amorphous In-Zn-O with In:Zn = 2:1, In atom (with a share of the trapped electrons; neighbours O at 2.20, 2.26, 2.30 and 2.53 Å; nearest metal Zn at 2.80 Å; 2.45 Å from the defect) at interstitial H (charge -1; as a hydroxyl; nearest metals In at 2.4 Å, In at 2.7 Å, In at 2.7 Å, In at 2.8 Å and Zn at 2.8 Å) by r2SCAN (remark: not checked against measurements; a learned potential made the glass; the structure isn't a minimum in HSE06; it may ionize in a larger cell; metals trap two of the electrons, and in HSE06 such forms are almost never as stable as charge +1; without the cell's charged background, about 0.2 eV higher per unit of positive charge; with the core hole its sign may differ) -> initial-state In 1s core-level binding energy shift relative to the In average in the defect-free film 0.51 eV, ΔE_B(In 1s, initial state) with respect to the same site in the defect-free cell 0.48 eV
amorphous In-Ga-O with In:Ga = 2:1, In atom (bonded to 6 O; 2.99 Å from the defect) at interstitial H (charge -1; as a hydroxyl; nearest metals Ga at 2.5 Å, In at 2.7 Å, In at 2.8 Å, In at 3.0 Å and In at 3.1 Å) by r2SCAN (remark: not checked against measurements; a learned potential made the glass; it may ionize in a larger cell; metals trap two of the electrons, and in HSE06 such forms are almost never as stable as charge +1; includes a lasting rearrangement of the glass; without the cell's charged background, about 0.2 eV higher per unit of positive charge; with the core hole its sign may differ) -> initial-state In 1s core-level binding energy shift relative to the In average in the defect-free film -0.08 eV, ΔE_B(In 1s, initial state) with respect to the same site in the defect-free cell 0.01 eV
amorphous In-Ga-Zn oxide (In:Ga:Zn = 4:1:1), In atom (bonded to 6 O; 3.90 Å from the defect) at an O vacancy (charge 0; the missing O was bonded to 2 In and 1 Ga; nearest metals In at 1.3 Å, In at 1.9 Å, Ga at 2.6 Å, Zn at 3.1 Å and In at 3.9 Å) by r2SCAN (remark: not checked against measurements; a learned potential made the glass; with the core hole its sign may differ) -> initial-state In 1s core-level binding energy shift relative to the In average in the defect-free film -0.39 eV, ΔE_B(In 1s, initial state) with respect to the same site in the defect-free cell -0.04 eV
amorphous In-Ga-Zn oxide (In:Ga:Zn = 2:1:1), In atom (bonded to 6 O; 3.88 Å from the defect) at an O vacancy holding one H (charge -1; as H on metal; the missing O was bonded to 2 In and 1 Ga; nearest metals In at 2.0 Å, In at 2.1 Å, Ga at 2.1 Å, Zn at 2.7 Å and Zn at 3.2 Å) by r2SCAN (remark: not checked against measurements; a learned potential made the glass; it may ionize in a larger cell; metals trap two of the electrons, and in HSE06 such forms are almost never as stable as charge +1; without the cell's charged background, about 0.2 eV higher per unit of positive charge; with the core hole its sign may differ) -> initial-state In 1s core-level binding energy shift relative to the In average in the defect-free film 0.35 eV, ΔE_B(In 1s, initial state) with respect to the same site in the defect-free cell 0.10 eV
amorphous In-Zn oxide (In:Zn = 1:1), In atom (bonded to 6 O; 3.65 Å from the defect) at an O vacancy holding two H (charge 0; as two H on metals; the missing O was bonded to 2 In and 2 Zn; nearest metals Zn at 2.0 Å, In at 2.1 Å, Zn at 2.5 Å, In at 2.7 Å and In at 3.4 Å) by r2SCAN (remark: not checked against measurements; a learned potential made the glass; the structure isn't a minimum in HSE06; with the core hole its sign may differ) -> initial-state In 1s core-level binding energy shift relative to the In average in the defect-free film -0.15 eV, ΔE_B(In 1s, initial state) with respect to the same site in the defect-free cell -0.05 eV
amorphous In-Zn-O with In:Zn = 5:1, In atom (bonded to 5 O; 2.69 Å from the defect) at interstitial H (charge -1; as a hydroxyl; nearest metals Zn at 2.3 Å, Zn at 2.6 Å, In at 2.7 Å, In at 2.7 Å and In at 3.0 Å) by r2SCAN (remark: not checked against measurements; a learned potential made the glass; it may ionize in a larger cell; metals trap two of the electrons, and in HSE06 such forms are almost never as stable as charge +1; includes a lasting rearrangement of the glass; without the cell's charged background, about 0.2 eV higher per unit of positive charge; with the core hole its sign may differ) -> initial-state In 1s core-level binding energy shift relative to the In average in the defect-free film 0.47 eV, ΔE_B(In 1s, initial state) with respect to the same site in the defect-free cell -0.27 eV
amorphous multicomponent oxide with In, Ga and Zn cations in a mole ratio of 10:1:1, In atom (bonded to 5 O; 2.95 Å from the defect) at interstitial H (charge +1; as a hydroxyl; nearest metals Zn at 2.5 Å, In at 2.8 Å, In at 2.9 Å, In at 2.9 Å and In at 3.0 Å) by r2SCAN (remark: not checked against measurements; a learned potential made the glass; without the cell's charged background, about 0.2 eV higher per unit of positive charge; with the core hole its sign may differ) -> initial-state In 1s core-level binding energy shift relative to the In average in the defect-free film -0.14 eV, ΔE_B(In 1s, initial state) with respect to the same site in the defect-free cell 0.16 eV
amorphous In-Ga-O with In:Ga = 3:1, In atom (bonded to 6 O; 3.68 Å from the defect) at an O vacancy (charge 0; the missing O was bonded to 2 In and 1 Ga; nearest metals In at 1.6 Å, Ga at 1.6 Å, In at 2.3 Å, In at 3.2 Å and Ga at 3.5 Å) by r2SCAN (remark: not checked against measurements; a learned potential made the glass; with the core hole its sign may differ) -> initial-state In 1s core-level binding energy shift relative to the In average in the defect-free film 0.02 eV, ΔE_B(In 1s, initial state) with respect to the same site in the defect-free cell 0.01 eV
amorphous multicomponent oxide with In, Ga and Zn cations in a mole ratio of 5:1:3, In atom (bonded to 5 O; 3.99 Å from the defect) (the lower in shift of 2 such) at an O vacancy holding two H (charge 0; as two H on metals; the missing O was bonded to 2 In and 2 Zn; nearest metals In at 2.1 Å, Zn at 2.3 Å, In at 2.4 Å, Zn at 2.6 Å and Zn at 3.7 Å) by r2SCAN (remark: not checked against measurements; a learned potential made the glass; with the core hole its sign may differ) -> initial-state In 1s core-level binding energy shift relative to the In average in the defect-free film -0.12 eV, ΔE_B(In 1s, initial state) with respect to the same site in the defect-free cell -0.27 eV
amorphous In-Ga-Zn oxide (In:Ga:Zn = 3:1:2), In atom (bonded to 6 O; 2.72 Å from the defect) at two interstitial H from a split H2 (charge 0; as one H on metal and a hydroxyl; the metals nearest to either H are Zn at 1.6 Å, Zn at 1.9 Å, Ga at 2.3 Å, Zn at 2.5 Å and In at 2.7 Å) by r2SCAN (remark: not checked against measurements; a learned potential made the glass; includes a lasting rearrangement of the glass; with the core hole its sign may differ) -> initial-state In 1s core-level binding energy shift relative to the In average in the defect-free film -0.08 eV, ΔE_B(In 1s, initial state) with respect to the same site in the defect-free cell 0.39 eV
amorphous In-Ga-Zn oxide (In:Ga:Zn = 1:4:1), In atom (neighbours O at 2.05, 2.07, 2.12, 2.33 and 2.44 Å; nearest metal Zn at 3.07 Å), defect-free, quenched sample 7 by r2SCAN (remark: not checked against measurements; a learned potential made the glass) -> initial-state In 1s core-level binding energy shift relative to the In average in the defect-free film 0.67 eV
amorphous multicomponent oxide with In, Ga and Zn cations in a mole ratio of 3:2:1, In atom (bonded to 5 O; 2.78 Å from the defect) at interstitial H (charge -1; as H on metal; nearest metals Ga at 1.6 Å, In at 2.3 Å, Zn at 2.7 Å, In at 2.8 Å and In at 3.3 Å) by r2SCAN (remark: not checked against measurements; a learned potential made the glass; usually not the lowest form at this charge; without the cell's charged background, about 0.2 eV higher per unit of positive charge; with the core hole its sign may differ) -> initial-state In 1s core-level binding energy shift relative to the In average in the defect-free film -0.06 eV, ΔE_B(In 1s, initial state) with respect to the same site in the defect-free cell -0.01 eV
amorphous In-Zn-O with In:Zn = 1:5, In atom (bonded to 5 O; 3.20 Å from the defect) at an O vacancy with one H 2.6 Å away (charge +1; as H on metal; the missing O was bonded to 1 In and 3 Zn; the metals nearest to the vacant site are Zn at 2.4 Å, Zn at 2.6 Å, Zn at 2.7 Å, In at 2.9 Å and Zn at 3.1 Å) by r2SCAN (remark: not checked against measurements; a learned potential made the glass; includes a lasting rearrangement of the glass; without the cell's charged background, about 0.2 eV higher per unit of positive charge; with the core hole its sign may differ) -> initial-state In 1s core-level binding energy shift relative to the In average in the defect-free film -0.04 eV, ΔE_B(In 1s, initial state) with respect to the same site in the defect-free cell 0.04 eV
amorphous multicomponent oxide with In, Ga and Zn cations in a mole ratio of 2:3:1, In atom (bonded to 4 O and 1 H; to 6 O without the defect; 2.26 Å from the defect) at an O vacancy holding two H (charge +2; as one H on metal and a hydroxyl; the missing O was bonded to 2 In and 2 Ga; nearest metals Ga at 1.9 Å, Ga at 2.4 Å, In at 2.5 Å, In at 3.0 Å and In at 3.4 Å) by r2SCAN (remark: not checked against measurements; a learned potential made the glass; without the cell's charged background, about 0.2 eV higher per unit of positive charge; with the core hole its sign may differ) -> initial-state In 1s core-level binding energy shift relative to the In average in the defect-free film 0.39 eV, ΔE_B(In 1s, initial state) with respect to the same site in the defect-free cell 0.62 eV
amorphous In-Zn oxide (In:Zn = 1:2), In atom (bonded to 5 O; to 6 O without the defect; 3.56 Å from the defect) at an O vacancy (charge +2; the missing O was bonded to 2 In and 2 Zn; nearest metals Zn at 1.7 Å, In at 2.2 Å, In at 2.3 Å, Zn at 2.9 Å and Zn at 3.2 Å) by r2SCAN (remark: not checked against measurements; a learned potential made the glass; without the cell's charged background, about 0.2 eV higher per unit of positive charge; with the core hole its sign may differ) -> initial-state In 1s core-level binding energy shift relative to the In average in the defect-free film -0.16 eV, ΔE_B(In 1s, initial state) with respect to the same site in the defect-free cell -0.03 eV
amorphous In2O3, In atom (bonded to 6 O; 2.84 Å from the defect) at interstitial H (charge -1; as H on metal; nearest metals In at 1.9 Å, In at 2.0 Å, In at 2.8 Å, In at 3.3 Å and In at 3.6 Å) by r2SCAN (remark: not checked against measurements; a learned potential made the glass; usually not the lowest form at this charge; without the cell's charged background, about 0.2 eV higher per unit of positive charge; with the core hole its sign may differ) -> initial-state In 1s core-level binding energy shift relative to the In average in the defect-free film 0.14 eV, ΔE_B(In 1s, initial state) with respect to the same site in the defect-free cell 0.02 eV
amorphous multicomponent oxide with In, Ga and Zn cations in a mole ratio of 1:1:4, In atom (bonded to 5 O; 3.99 Å from the defect) at an O vacancy holding two H (charge 0; as two H on metals; the missing O was bonded to 1 In, 1 Ga and 2 Zn; nearest metals Ga at 1.8 Å, Zn at 2.1 Å, In at 2.4 Å, Zn at 2.6 Å and Ga at 3.3 Å) by r2SCAN (remark: not checked against measurements; a learned potential made the glass; with the core hole its sign may differ) -> initial-state In 1s core-level binding energy shift relative to the In average in the defect-free film 0.08 eV, ΔE_B(In 1s, initial state) with respect to the same site in the defect-free cell 0.04 eV
a-InGaZnO4 obtained at a quenching rate of 3 K ps⁻¹, In atom (neighbours O at 2.11, 2.14, 2.18 and 2.27 Å; H at 1.76 Å; nearest metal Zn at 2.91 Å; 1.76 Å from the defect) at an O vacancy holding two H (charge 0; as two H on metals; the missing O was bonded to 2 In and 2 Zn; nearest metals In at 2.0 Å, Zn at 2.0 Å, Zn at 2.2 Å, In at 2.7 Å and Ga at 3.3 Å) by r2SCAN (remark: not checked against measurements; a learned potential made the glass; with the core hole its sign may differ) -> initial-state In 1s core-level binding energy shift relative to the In average in the defect-free film 0.07 eV, ΔE_B(In 1s, initial state) with respect to the same site in the defect-free cell 0.10 eV
amorphous In-Ga-Zn oxide (In:Ga:Zn = 3:1:1), In atom (bonded to 5 O and 1 H; to 6 O without the defect; 2.12 Å from the defect) at an O vacancy holding one H (charge +1; as H on metal; the missing O was bonded to 2 In and 2 Zn; nearest metals Zn at 1.9 Å, Zn at 1.9 Å, In at 2.1 Å, In at 2.5 Å and Zn at 3.7 Å) by r2SCAN (remark: not checked against measurements; a learned potential made the glass; without the cell's charged background, about 0.2 eV higher per unit of positive charge; with the core hole its sign may differ) -> initial-state In 1s core-level binding energy shift relative to the In average in the defect-free film 0.41 eV, ΔE_B(In 1s, initial state) with respect to the same site in the defect-free cell 0.24 eV
amorphous multicomponent oxide with In, Ga and Zn cations in a mole ratio of 1:3:2, In atom (neighbours O at 2.06, 2.11, 2.12, 2.15 and 2.29 Å; nearest metal Ga at 3.03 Å), quenched sample no. 6, free of defects by r2SCAN (remark: not checked against measurements; a learned potential made the glass) -> initial-state In 1s core-level binding energy shift relative to the In average in the defect-free film 0.51 eV
amorphous multicomponent oxide with In, Ga and Zn cations in a mole ratio of 2:1:3, In atom (bonded to 5 O and 1 H; to 6 O without the defect; 2.06 Å from the defect) at an O vacancy holding two H (charge 0; as two H on metals; the missing O was bonded to 4 In; nearest metals In at 2.2 Å, In at 2.3 Å, In at 2.4 Å, In at 2.8 Å and Zn at 3.0 Å) by r2SCAN (remark: not checked against measurements; a learned potential made the glass; with the core hole its sign may differ) -> initial-state In 1s core-level binding energy shift relative to the In average in the defect-free film 0.16 eV, ΔE_B(In 1s, initial state) with respect to the same site in the defect-free cell 0.42 eV
amorphous multicomponent oxide with In, Ga and Zn cations in a mole ratio of 5:1:6, In atom (bonded to 6 O; 3.28 Å from the defect) at an O vacancy with one H 2.7 Å away (charge -1; as H on metal; the missing O was bonded to 1 In, 1 Ga and 1 Zn; the metals nearest to the vacant site are Ga at 1.6 Å, Zn at 1.7 Å, In at 2.3 Å, Zn at 3.2 Å and Zn at 3.7 Å) by r2SCAN (remark: not checked against measurements; a learned potential made the glass; it may ionize in a larger cell; metals trap two of the electrons, and in HSE06 such forms are almost never as stable as charge +1; without the cell's charged background, about 0.2 eV higher per unit of positive charge; with the core hole its sign may differ) -> initial-state In 1s core-level binding energy shift relative to the In average in the defect-free film -0.04 eV, ΔE_B(In 1s, initial state) with respect to the same site in the defect-free cell 0.02 eV
amorphous In-Ga-O with In:Ga = 1:1, In atom (bonded to 5 O; 2.95 Å from the defect) at an O vacancy holding two H (charge +2; as one H on metal and a hydroxyl; the missing O was bonded to 2 In and 1 Ga; nearest metals Ga at 1.8 Å, In at 2.3 Å, In at 2.9 Å, In at 3.7 Å and Ga at 3.7 Å) by r2SCAN (remark: not checked against measurements; a learned potential made the glass; without the cell's charged background, about 0.2 eV higher per unit of positive charge; with the core hole its sign may differ) -> initial-state In 1s core-level binding energy shift relative to the In average in the defect-free film 0.81 eV, ΔE_B(In 1s, initial state) with respect to the same site in the defect-free cell 0.52 eV
amorphous In-Ga-O with In:Ga = 1:2, In atom (bonded to 6 O; to 5 O without the defect; 3.51 Å from the defect) at an O vacancy (charge +2; the missing O was bonded to 1 In and 3 Ga; nearest metals Ga at 1.8 Å, Ga at 2.3 Å, In at 2.8 Å, Ga at 3.2 Å and Ga at 3.5 Å) by r2SCAN (remark: not checked against measurements; a learned potential made the glass; without the cell's charged background, about 0.2 eV higher per unit of positive charge; with the core hole its sign may differ) -> initial-state In 1s core-level binding energy shift relative to the In average in the defect-free film 0.08 eV, ΔE_B(In 1s, initial state) with respect to the same site in the defect-free cell 0.24 eV